Calculated properties

GGA-PBEsol run on Sb on a Si site at the Σ5 (310)[001] symmetric tilt grain boundary of CaF2-type NiSi2, solute concentration at the boundary of 1 atom/0.92 nm² (remark: not checked against measurements) finished: min E_seg vs. substitutional solute in bulk NiSi2 (E_seg < 0: segregation favored) = -1.16 eV